Simulation summary

With optB88-vdW, we obtain for Be3ZnSe4 (P-43m) (at 7.5 GPa) a softest optical mode frequency at q = 0 (negative if unstable) of 98.83 cm-1.
With LAK, we obtain for RhLiCu4 (F-43m) a mean atomic volume of 13.3 Å3/atom.
Calculations on In5P4Sb (I-4m2) with PBEsol+D3(BJ) yield a mean atomic volume of 26.8 Å3/atom.
With DFT-LDA, we obtain for CoMn2Ni (P4/mmm) (on the lattice of CoPt2Ni) a near-Fermi-level density of states (DOS, window half-width ≈ 0.2 eV) of 2.031 states/eV per atom, a ⟨v_F⟩ of 2.037 10⁵ m/s, a near-E_F spin polarization of 17.13 % and a maximum site-projected spin moment of 2.458 μ_B.